First-principles data

When neopentane adsorbed on bare Cu(111) (molecularly adsorbed at 1.14 per nm²) is calculated with r2SCAN+rVV10, the shortest bond from adsorbate H to surface Cu is 2.30 Å.